First-principles data

Crystal	Symmetry	Case	Functional	Remark	VBM depth below vacuum [eV]
Zr2Pt3Se10	C2/m	sheet, 2 layers	rVV10	-	5.35
Cu3InSe4	I-42m	(100) surface plane, 5.6 Å thick	r²SCAN	-	5.06
CoPS	Pmn21	(110) surface plane, 13.3 Å thick	r2SCAN+rVV10	-	5.12
HgZnSSe	P2221	(110) surface plane, 12.2 Å thick	r²SCAN	-	5.84
Rb2CuTaS4	Fddd	(100) surface plane, 5.5 Å thick	HSE12s+SOC	-	4.64
ordered GaSe0.5S0.5	-	neutral gallium vacancy (next to 1 Ga, 2 S and 1 Se) in a sheet, supercell size: 32 atoms	HSE	doubtful	6.15
InGaTe3	C2	(100) surface plane, 12.8 Å thick	MS1	-	4.79
ordered Sn0.25Ge0.75	C2	(100) surface plane, slab thickness 10.4 Å, H-passivated	HSE	-	4.67